Calculated properties

compound & space group & system & functional & remark & result \\
\hline
F_ad on the Hf/N-terminated (100) facet of HfN & - & - & detailed balance with unit sticking on r²SCAN+rVV10//rev-vdW-DF2 & the same calculation in rev-vdW-DF2 missed its lab check on binding energies & log10 k$_{des}$ (s⁻¹) at 200 °C -53.1; log10 k$_{des}$ (s⁻¹) at 300 °C -41.3; log10 k$_{des}$ (s⁻¹) at 400 °C -33.1 \\
Ni$_{3}$Si (trinickel silicide) & No. 221 & Zr diffusing by the vacancy mechanism, substitutional on the Ni site, paired with V_Ni & RPBE on r²SCAN geometries & not checked against measurements & impurity–vacancy binding energy (positive if attractive) 0.62 eV \\
α-Al2O3 & R-3c & Na on Al's site, charge 0, spin 1, about C1 symmetry, nucleus: O with 4 Al at 1.87 to 2.04 Å, 2.17 Å from the atom with the most spin & r²SCAN on HSE06 geometries & - & nuclear quadrupole coupling constant of ¹⁷O -4.99 MHz; Voronoi spin population of the atom 0.288 electrons \\
InP (indium(III) phosphide) & No. 216 & struck In lattice atom, PKA coordinated by 4 P, 144-atom supercell, 0 K, recoil direction [-1 -0.72 0.65], 11° from the direction to a bonded neighbor, impact parameter 0.5 Å with the P atom 2.5 Å ahead, single trajectory, PKA energy 17.2 eV & r²SCAN & not checked against measurements & stored energy E$_{stored}$ of the displacement damage after structural relaxation 6.05 eV \\
clean GaP(110) & - & neutral C atom on P's site, 1.25 nm² cell & HSE06-D3(BJ)//r²SCAN+rVV10 & r2SCAN+rVV10 missed its lab check; its electronic state is in doubt & surface segregation energy referenced to layer 6, negative if favored -0.46 eV; E$_{seg}$ (layer 6 → layer 2), negative if favorable -0.22 eV; total-energy difference E$_{3rd}$ layer − E$_{6th}$ layer 0.05 eV; ΔE(6→4), negative when favorable -0.06 eV \\
H-covered Si(001)-2×1 & - & reaction Ga(CH3)3(g) + H* → Ga(CH3)2* + CH4(g) (exchange with a surface group; the two bonds swap partners) at a surface Ge atom next to Si, 2.36 nm² cell & rev-vdW-DF2//r²SCAN+rVV10 & not checked against measurements & adsorption energy prior to reaction (negative values indicate binding) -0.44 eV; overall reaction energy ΔE (isolated reactants → isolated products) -1.15 eV; E(adsorbed products before desorption) − E(separated reactants) -1.29 eV; desorption energy E$_{des}$ of the gaseous product 0.14 eV \\
reaction Ir(EtCp)(cod)(g) + 30 HCOOH(g) → Ir(s) + 45 CO(g) + 51/2 H2(g) + 15 H2O(g) & - & cod: 1,5-cyclooctadiene & CCSD(T) with measured sublimation enthalpies & - & ΔH(298 K) of reaction 25.76 eV \\
amorphous Ga-Zn oxide (Ga:Zn = 5:1) & - & Ga atom (with a share of the trapped electrons; neighbours O at 1.87, 1.90 and 1.91 Å; nearest metal Ga at 2.65 Å; 1.56 Å from the defect) at an O vacancy (charge 0; the missing O was bonded to 3 Ga; nearest metals Ga at 1.5 Å, Ga at 1.6 Å, Ga at 2.2 Å, Ga at 3.1 Å and Zn at 3.5 Å) & r²SCAN ΔSCF & not checked against measurements; a learned potential made the glass & E$_{B}$(Ga 2p) − ⟨E$_{B}$(Ga 2p, defect-free film)⟩ -1.03 eV \\
C on O's site near the interface of amorphous Al2O3 on amorphous InGaZn4O7 & - & 0.3 Å into the amorphous Al2O3 from interface 1 & HSE06 & one site in one model; shallow levels aren't counted; includes a wider rearrangement of the stack; its depth differs with its charge & stable defect charge at E$_{F}$ − E$_{V}$ = 0, with E$_{V}$ that of a-InGaZn$_{4}$O$_{7}$ 6 e; stable charge state with the Fermi level at the conduction band minimum of a-InGaZn$_{4}$O$_{7}$ 2 e \\
the reaction SiH2N(CH3)2* → N(CH3)2* + SiH2* on Co/Si-terminated CoSi2(110) & - & - & optB88-vdW//rev-vdW-DF2 & not checked against measurements & reaction energy with each species adsorbed separately -0.11 eV \\
clean Ta(110) & - & reaction OMe* + H* → MeOH (ligand's removal by adsorbed hydrogen; following MeOH → OMe* + H*), cell cross-section 1.23 nm² parallel to the surface & transition-state theory on RPBE//r²SCAN+rVV10 & not checked against measurements; the products lie above the transition state & log10 of the rate constant in s⁻¹ at 100 °C -18.4; log10 of the rate constant in s⁻¹ at 200 °C -11.6; log10 of the rate constant in s⁻¹ at 300 °C -7.2; log10 of the rate constant in s⁻¹ at 400 °C -4.1 \\
antiferrodistortive strontium titanium oxide & - & (Al$_{Ti}$–Nb$_{Ti}$) defect complex, charge 0, atom: Al with 6 O at 1.92 to 1.93 Å, part of the defect & HSE06 ΔSCF on r²SCAN geometries & such values missed their lab check, which had only other elements & ΔE$_{B}$(Al 2p) relative to Al_Ti (q = -1) 0.01 eV \\
C$_{2}$H$_{5}$ on F-precovered Ru(0001) (11.8 F/nm²) & - & 1.02 nm² of surface per periodic cell & RPBE//rev-vdW-DF2 & the same calculation in rev-vdW-DF2 missed its lab check on clean surfaces; the layer rearranges into a higher form than its reference, and a lower one may exist & energy of formation from CH$_{4}$(g) and H$_{2}$(g) 2.75 eV; ΔΔE_ads vs. clean surface (positive = weaker binding) 1.11 eV \\
amorphous In-Ga-O with In:Ga = 1:5 & - & Ga atom (neighbours O at 1.80, 1.84, 1.84 and 1.85 Å; nearest metal Ga at 2.90 Å; 2.68 Å from the defect) at an O vacancy (charge +2; the missing O was bonded to 3 Ga; nearest metals Ga at 2.1 Å, Ga at 2.3 Å, Ga at 2.7 Å, Ga at 2.7 Å and Ga at 3.8 Å) & LAK on r²SCAN geometries & such values missed their lab check; a learned potential made the glass & ⁷¹Ga quadrupole coupling constant (C_Q) 20.7 MHz; EFG tensor asymmetry 0.67 \\
Ge(111) surface with each topmost Ge atom bonded to one H atom & - & etch step (*Ge)2Ge(OH)2 + HF(g) → (*Ge)GeF(OH)2 + *GeH (HF breaking the Ge-Ge back bond; once the site has reacted with 1 H2O), computational cell spanning 1.25 nm² in the surface plane & RPBE//r²SCAN+rVV10 & r2SCAN+rVV10 missed its lab check on barriers; a higher saddle may lie on the way & activation energy E$_{a}$ with respect to the adsorbed reactant state 1.87 eV; E$_{TS}$ (relative to separated reactants) 1.49 eV; reverse activation energy 1.24 eV \\
amorphous In-Ga-O with In:Ga = 1:2 & - & In atom (bonded to 6 O at 2.12 to 2.35 Å), melt-quench model no. 4, without defects & HSE06 on r²SCAN geometries & such values missed their lab check, which had only other elements; a learned potential made the glass & QCC C_Q for In-115 -210 MHz \\
orthorhombic Sb2Se3 & Pnma & interstitial Li & DD-RSH-CAM & - & shortest Li–Se separation, defect charge +1 2.46 Å \\
the reaction Si2H6* → 2 SiH3* on Si-terminated TaSi2(10-12) precovered with 6.5 I per nm² & - & 1.53 nm² cell & optB88-vdW//rev-vdW-DF2 & the same calculation in rev-vdW-DF2 missed its lab check on clean surfaces' barriers; the surface itself rearranges; the layer rearranges into a higher form than its reference, and a lower one may exist; an adsorbed state may be short-lived; the search may have missed a lower arrangement of the layer; no saddle, and the path may rise further & maximum energy along the proposed path relative to the separately adsorbed products 0.14 eV \\
initially clean Mo(211) after adsorption of 8.3 S atoms per nm² & - & removal of one surface atom as Mo(g), simulation cell with a 0.97 nm² cross-section parallel to the surface & RPBE//r²SCAN+rVV10 & not checked against measurements; a rebuilt layer, which a real surface needn't reach; an upper bound; r2SCAN+rVV10's magnetism here may be an artefact & removal energy at the easiest site found, with any ligands taken from the surface 6.00 eV \\
reaction Ni(CH$_{2}$CHCH$_{2}$)$_{2}$* + H* -> Ni(CH$_{2}$CHCH$_{2}$)* + CH$_{3}$CHCH$_{2}$* on silicon-terminated NiSi$_{2}$(111) precovered with 7.8 H/nm² & - & 1.15 nm² of surface per periodic cell & harmonic transition-state theory on RPBE//rev-vdW-DF2 & the layer rearranges into a higher form than its reference, and a lower one may exist; the barrier may be too low, as DFT didn't follow the whole path; DFT didn't follow the whole path; may be too fast, as any rise to the separated fragments isn't counted & lg(k$_{f}$/s⁻¹) at 200 °C, site-normalised, unit coverages 11.7; lg(k$_{f}$/s⁻¹) at 300 °C, site-normalised, unit coverages 12.2; lg(k$_{f}$/s⁻¹) at 400 °C, site-normalised, unit coverages 12.5 \\
(10$\bar{1}$0) α-quartz SiO$_{2}$ bearing 7.6 vicinal OH groups per nm² & - & etch step (*O)SiF3 + HF(g) → *OH + SiF4(g) (HF breaking the last Si-O back bond, with a neighbouring group of the surface as the proton's relay; once the site has reacted with 2 HF), computational cell spanning 1.31 nm² in the surface plane & RPBE//r²SCAN+rVV10 & not checked against measurements; a better way to the gas may need less; other bonds change too & desorption energy of the gas-phase product -0.27 eV \\
bare (010) surface of β-Ga$_{2}$O$_{3}$ & - & reaction GaCl3(CO)* + 3 H* (on O) → Ga vacancy holding 3 H + GaCl3(CO)(g) at a top Ga atom (originally bonded to 3 O), simulation cell with a 1.37 nm² cross-section parallel to the surface & HSE06-D3(BJ)//r²SCAN+rVV10 & not checked against measurements; a state may be metastable; the surface is metastable, as it has a lower form & etch product desorption energy 3.22 eV \\
amorphous In-Ga-Zn oxide (In:Ga:Zn = 3:1:2) & - & In atom (neighbours O at 2.04, 2.15, 2.16 and 2.28 Å; H at 1.86 Å; nearest metal Ga at 3.23 Å; 1.86 Å from the defect) at an O vacancy holding two H (charge 0; as two H on metals; the missing O was bonded to 2 In, 1 Ga and 1 Zn; nearest metals In at 2.0 Å, In at 2.2 Å, Ga at 2.3 Å, Zn at 2.8 Å and Ga at 3.3 Å) & r²SCAN ΔSCF & not checked against measurements; a learned potential made the glass; includes a lasting rearrangement of the glass & E$_{B}$(In 3d) − ⟨E$_{B}$(In 3d, defect-free film)⟩ 0.12 eV \\
an O vacancy near the interface of Al2O3 on Al0.25Ga0.75N(0001) & - & 2.9 Å into the amorphous Al2O3 from interface 2, the N face, (000-1), of Al0.25Ga0.75N against Al2O3, total charge +1, reaction: H in the O vacancy → the vacancy + H on a nearby anion & r²SCAN + transition-state theory with a kT/h prefactor & one path at one site in one model; not checked against measurements & common logarithm of the forward rate coefficient in s⁻¹, with zero-point correction, at 125 °C -16.2; common logarithm of the forward rate coefficient in s⁻¹, with zero-point correction, at 400 °C -4.1; log10 of the reverse-reaction rate per second with zero-point vibrational energy correction, 125 °C 10.6; log10 of the reverse-reaction rate per second with zero-point vibrational energy correction, 400 °C 11.8 \\